Si3H8 adsorbed on Mo/Si-terminated tetragonal MoSi2(110) by detailed balance with unit sticking on r2SCAN+rVV10//rev-vdW-DF2 (remark: the same calculation in rev-vdW-DF2 missed its lab check on binding energies; an adsorbate has partly split) => log10 k_des (s⁻¹) at 200 °C -17.3, log10 k_des (s⁻¹) at 300 °C -11.0, log10 k_des (s⁻¹) at 400 °C -6.5
bare Mo(110) surface, trimethylindium adsorbed on a full inhibitor layer of (dimethylamino)trimethylsilane (bound by SiMe3(NMe2) → SiC5H14N* + ½ H2; 2.0 per nm²), simulation cell cross-section 1.54 nm² by r2SCAN+rVV10 (remark: not checked against measurements) => energy of molecular adsorption, with negative values meaning bound -0.51 eV
Cu (space group Fm-3m), under a constant hydrostatic tension of 2 GPa, in tension along [111], other stresses relaxed, stress and strain counted from the hydrostatic state by DFT-r2SCAN => transverse strain ε⊥ orthogonal to [11̄0] and the load under an applied tensile strain of 1% -0.2 %, transverse strain ε⊥ orthogonal to [11̄0] and the load under an applied tensile strain of 2.5% -0.6 %, transverse strain ε⊥ orthogonal to [11̄0] and the load under an applied tensile strain of 5% -1.1 %, transverse strain ε⊥ orthogonal to [11̄0] and the load under an applied tensile strain of 7.5% -1.5 %, transverse strain ε⊥ orthogonal to [11̄0] and the load under an applied tensile strain of 10% -1.8 %
theta-Al₂O₃, F–N defect pair (FO–NO), lowest formation energy configuration for each q by DFT-r2SCAN (remark: one charge would lose its carrier to a band; not checked against measurements) => (0/2-) transition level above the valence band 5.67 eV, pressure coefficient of the (0/-2) charge transition level with respect to the valence band edge 18 meV/GPa, pressure coefficient of the energy separation from the (0/-2) level up to the CBM 27 meV/GPa
the gas-phase insertion Ta(CH3)3Cl2 + SiH2 → Ta(SiH2Cl)(CH3)3Cl by ωB97X-D3(BJ) (remark: the bond is only partly broken in the product) => S(products) − S(reactants) at 298 K and 1 bar -167.8 J/(mol K), vibrational zero-point term in ΔrH 18.1 kJ/mol
reaction Ru(chd)(CO)2* → Ru(chd)(CO)* + CO* on Ru(10-11), chd: 1,3-cyclohexadiene by r2SCAN+rVV10//rev-vdW-DF2 (remark: this method puts whole depositions too far uphill) => ΔE of reaction with adsorbates at infinite separation -0.66 eV
bare W(110) surface, reaction Hf(OtBu)4 → C16H35HfO4* + H* (by C-H scission; Hf(OtBu)4 = tetrakis(tert-butoxo)hafnium) at a full inhibitor layer of butylphosphonic acid (bound by BuPO3H2 → PC4H10O3* + ½ H2; 5.4 per nm²), less one molecule per cell,, 1.48 nm² supercell, gas pressure 10 Pa by transition-state theory on rev-vdW-DF2//r2SCAN+rVV10 (remark: not checked against measurements; from a constrained structure, not a true saddle; the reference layer relaxed to a lower form; with estimated vibrations) => log10(k/s⁻¹) from the adsorbed state at 250 °C -36.7
(224̄3)[11̄00] STGB in hcp Re by DFT-r2SCAN (remark: not checked against measurements) => W_sep (perfect crystal, cleaved on the boundary planes) 7.41 J/m2
electron-impact dissociative attachment of ZrOCl₂ gas forming ZrCl₂ and O⁻ by ωB97M-V//ωB97X-D3(BJ) (remark: not checked against measurements) => 0 K thermochemical threshold energy 6.08 eV
Si dangling bond with three O back bonds near the interface of SiO₂ on 4H-SiC{0001} polar faces, 4.6 Å into the amorphous SiO2 from interface 1, the Si face, (0001), of 4H-SiC against SiO2, total charge 0, reaction: Si• + HF → Si-F + H by r2SCAN + harmonic transition-state theory (remark: one path at one site in one model; the released atom ends up bonded, not free; an end point may not be fully relaxed; more than one step, with one saddle converged; only H's modes are counted; no tunnelling; not checked against measurements) => kH/kD for the reverse reaction at 125 °C 2.6, kH/kD for the reverse reaction at 400 °C 1.8
surface-hydroxylated m-HfO₂(1̄11) (2.3 OH_t and 2.3 OH_br per nm²), surface Hf atom (bonded to 6 O, and to N of the adsorbate; 1.8 Å below the adsorbate-free surface's top heavy atom) beside intact adsorbed NMe3, coverage 0.76 × 10¹⁴ cm⁻² by HSE06 ΔSCF on r2SCAN+rVV10 geometries (remark: its lab check passed, but had no case like this; less sure for a transition metal in a compound) => ΔEB(Hf 4f7/2) relative to the substrate line -0.13 eV
melt-quenched amorphous InGaZnO₄ (quench rate 3 K/ps), O atom (of a hydroxyl; neighbours Zn at 1.94 Å (which has 4 O), In at 2.11 Å (5 O); H at 0.990 Å; 0.99 Å from the defect) at interstitial H (charge +1; as a hydroxyl; nearest metals Zn at 2.5 Å, In at 2.6 Å, Ga at 2.9 Å, Zn at 2.9 Å and Zn at 3.1 Å) by r2SCAN ΔSCF (remark: a learned potential made the glass; includes a lasting rearrangement of the glass; without the cell's charged background, about 0.2 eV higher per unit of positive charge) => ΔEB(O 1s) with respect to the pristine-film O average 0.98 eV
HfMo2 (space group Fd-3m), r2SCAN structure by r2SCAN with spin–orbit coupling + Boltzmann transport with a constant mean free path (remark: the same calculation in r2SCAN missed its lab check) => ordinary Hall effect (OHE) coefficient at 295 K (weak field, negative for electrons) 0.009 ×10⁻¹⁰ m³/C
Hf(CH₃NCH₂)(ads) on HfN(100) with Hf/N termination by rev-vdW-DF2 (remark: the program warned about an electronic state) => nearest-neighbour Hf_ads–N_surf distance 2.10 angstrom, shortest bond between an Hf atom of the adsorbate and an Hf atom of the surface 3.00 angstrom, nearest-neighbour C_ads–Hf_surf distance 2.64 angstrom, nearest-neighbour N_ads–Hf_surf distance 2.27 angstrom, internal Hf-C bond length of the adsorbate 2.28 angstrom, longest carbon-hydrogen bond length in the adsorbate 1.12 angstrom
the reaction cyclo[C(CH2CH3)(SiCl2)CHCHCHCH]* → (EtCp)* + SiCl2* on Ni/Si-terminated NiSi(111) by rev-vdW-DF2 (remark: not checked against measurements) => ΔE of reaction with adsorbates at infinite separation -0.60 eV
AlSb, Ga substitutional on Al (GaAl), neutral, defect concentration 1 × 10²⁰ cm⁻³ by PBEsol (partly with r2SCAN force constants) + T-matrix and Boltzmann transport (remark: the same calculation in r2SCAN missed its lab check) => mean phonon-defect scattering rate τ⁻¹ at a frequency of 0.5 THz 0.012 ns⁻¹, mean phonon-defect scattering rate τ⁻¹ at a frequency of 1 THz 0.32 ns⁻¹, mean phonon-defect scattering rate τ⁻¹ at a frequency of 1.5 THz 8.0 ns⁻¹, mean phonon-defect scattering rate τ⁻¹ at a frequency of 2 THz 12 ns⁻¹, mean phonon-defect scattering rate τ⁻¹ at a frequency of 3 THz 2.7 ns⁻¹
CH₂CCHCCH(ads) on RhAl(110) with Al/Rh termination by r2SCAN+rVV10//rev-vdW-DF2 (remark: the same calculation in rev-vdW-DF2 missed its lab check) => Ead (negative = bound) -3.69 eV, energy of formation from CH₄(g) and H₂(g) 6.65 eV
H atom elimination from MoHF₅ upon gas-phase electron capture to leave the MoF₅⁻ anion by PBE0-D3(BJ)//ωB97X-D3(BJ) (remark: not checked against measurements) => 0 K thermochemical threshold energy -2.09 eV
gaseous GeHF2Cl, name: chlorodifluorogermane by binary-encounter-Bethe (BEB) theory on Hartree-Fock orbitals with an ωB97M-V threshold (remark: not checked against measurements) => 200 eV total electron ionisation (EI) cross-section 6.27 Å², 500 eV total electron ionisation (EI) cross-section 3.89 Å², 1000 eV total electron ionisation (EI) cross-section 2.41 Å²
clean (001) surface of C54-type TiSi₂, reaction MoO2Cl2 → MoO2Cl* + Cl* at a full inhibitor layer of butanal (bound by butanal → C4H7O* + H*; 3.8 per nm²), less one molecule per cell,, 1.57 nm² supercell, gas pressure 10 Pa by transition-state theory on optB88-vdW//r2SCAN+rVV10 (remark: not checked against measurements; an unconfirmed saddle; other bonds change too; the inhibitors move aside, over an unknown barrier; the slab has a lower form; with estimated vibrations) => decadic logarithm of the reverse reaction rate constant, k in s⁻¹, at 400 °C 2.5
AlN, C in an interstitial position (Cᵢ), charge -2, atom: Al with 1 C at 1.80 Å and 3 N at 1.89 to 1.92 Å, 1.8 Å from the defect by PBEsol ΔSCF on r2SCAN geometries (remark: such values missed their lab check, which had only other elements) => Al 2p core-level binding energy shift from the defect-free crystal -2.16 eV
SiFCH₃(a) → SiCH₃(a) + F(a) on the Si-terminated (110) face of Mo₃Si by harmonic transition-state theory on optB88-vdW//rev-vdW-DF2 (remark: the same calculation in rev-vdW-DF2 missed its lab check on barriers) => log₁₀ of the forward rate constant kf (s⁻¹) at 200 °C 7.0, log₁₀ of the forward rate constant kf (s⁻¹) at 300 °C 7.9, log₁₀ of the forward rate constant kf (s⁻¹) at 400 °C 8.6, log₁₀(k_−1/s⁻¹), reverse step, per site with θ = 1 for each reacting adsorbate, T = 300 °C 7.4
H_i near the a-Hf₀.₅Zr₀.₅O₂/a-SiO₂ interface, on the a-SiO₂ side, 1.3 Å from interface 1, bonds: 1 O at charge +1, 1 Si at charge -1 by TASK (remark: one site in one model; a metastable level in HSE06; the H stays a proton, with its electrons on the stack's own atoms; the same calculation in HSE06 missed its lab check) => +1/0 trap level above the valence band edge of amorphous Hf₀.₅Zr₀.₅O₂ 4.98 eV
Si(100)-(2×1):Cl with one Cl on each dimer atom, etch step (*Ge)SiCl3 + *Ge-Cl → *Ge-*Ge + SiCl4(g) (SiCl4 leaving, with a neighbour's Cl; once the site has reacted with 2 Cl2; Ge in place of three of the site's Si neighbours), 1.18 nm^2 surface supercell by r2SCAN+rVV10 (remark: not checked against measurements; includes the strain of a crowded layer) => reaction energy to separated products at the most favorable site found -1.47 eV
a-InGaZnO (In:Ga:Zn = 4:1:1), Zn atom (bonded to 3 O at 1.90 to 1.92 Å), quenched structure 2, no defects by HSE06 on r2SCAN geometries (remark: such values missed their lab check; a learned potential made the glass) => C_Q (e²qQ/h) of ⁶⁷Zn 51.1 MHz
amorphous Ga₂O₃, O atom (neighbours Ga at 1.85 Å (which has 4 O), Ga at 1.87 Å (5 O), Ga at 1.90 Å (5 O)), defect-free quenched configuration #4, spectral broadening 1 eV, measured ZnO peak used as the energy calibration standard by LAK with a full core hole on r2SCAN geometries (remark: not checked against measurements; a learned potential made the glass) => O K-edge absorption cross section at the 1st of 3 peaks 1.21 Mb, O K-edge absorption cross section at the 2nd of 3 peaks 0.75 Mb, maximum cross-section of the 3rd of 3 peaks in the O K-edge absorption spectrum 0.71 Mb
180°-twisted (antiparallel) PtS₂ bilayer whose stacking slides from AbC AcB to AbC BaC, under +2% biaxial strain, stacking listed bottom to top, anions in uppercase by optB86b-vdW (remark: not checked against measurements; sensitive to the choice of valence shells) => shear-type domain boundary energy (Frenkel-Kontorova) 0.961 eV/nm, formation energy of a tensile domain wall within the FK model 1.545 eV/nm, tensile domain wall thickness in the FK model 4.83 nm
cleavage of the Si–O bond by aqueous OH⁻ in the Si(OH)₃-OSiH₃ cluster model of SiO₂, microsolvated by 2 extra waters, 1 mol/L etchant, associative route by ωB97M-V/C-PCM//B3LYP-D4 (remark: this method missed its lab check) => free energy of the pre-reaction complex with respect to the isolated reactants at 25 °C -29.8 kJ/mol, ΔG‡(TS1) vs. separated reactants (Si–O formation, 25 °C) 14.4 kJ/mol, free energy of the adduct intermediate relative to the isolated reactants at 25 °C -14.7 kJ/mol, G(TS2) − G(separated reactants) for the Si–O bond-breaking step at 25 °C 9.8 kJ/mol, Gibbs free energy of the product complex relative to the separated reactants at 25 °C -37.9 kJ/mol
amorphous indium zinc oxide with an atomic In:Zn ratio of 2:1, O atom (bonded to 3 In and 1 Zn; to 1 In and 2 Zn without the defect; 2.63 Å from the defect) at interstitial H (charge -1; as H on metal; nearest metals Zn at 1.6 Å, Zn at 1.7 Å, In at 3.0 Å, Zn at 3.3 Å and In at 3.4 Å) by DFT-r2SCAN (remark: such values missed their lab check; a learned potential made the glass; usually not the lowest form at this charge; the sign means little, as η is near 1) => ¹⁷O quadrupole coupling constant (C_Q) 2.20 MHz, asymmetry parameter η of the electric field gradient tensor 0.96
(101) surface of α-cristobalite SiO₂ with a single-silanol density of 4.9 nm⁻², etch step (*O)2ZrF2 + H2O(g) → (*O)ZrF2(OH)···*OH (H2O adding across the Zr-O back bond; once the site has reacted with 1 HF; Zr in place of the reacting Si atom; the site also has a dative bond to *OH), supercell cross-section 1.63 nm² by r2SCAN+rVV10 (remark: charges from the smooth valence density) => q_Bader(reacting Zr) at the TS 2.77 e, q_Bader(reacting H) at the TS 0.66 e
Ca₃TlN (space group Pm3̄m), structure optimized with r2SCAN by r2SCAN + Boltzmann transport with a constant mean free path (remark: this method missed its lab check; the mean Hall coefficient's sign depends on the scattering that is assumed; the bands' parts of the mean Hall coefficient nearly cancel, so unequal scattering could change even its sign) => ordinary Hall effect (OHE) coefficient at 295 K (weak field, negative for electrons) -0.337 ×10⁻¹⁰ m³/C
interstitial H at the Σ11 (113)[1-10] symmetric tilt grain boundary in L12 Al3Sc, solute concentration per unit boundary area: 0.9 nm⁻² by RPBE (remark: not checked against measurements) => energy of segregation from the same kind of site in bulk Al₃Sc to the most stable site (negative if bound) -0.73 eV